Formula & Space group & Case & lab value & Functional & Result \\
\hline
GeGa2Te4 & I-4m2 & - & - & PET-OMat-S (machine-learned potential) & lowest zone-center optical phonon frequency (negative if imaginary) -95.96 cm⁻¹ \\
MgZnO2 & P3m1 & -1.5% biaxial strain in the (0001) plane & Mg0.5Zn0.5O (alloy): band gap = 4.5 eV (film, metastable solid solution) & mBJ & calculated electronic band gap 3.39 eV \\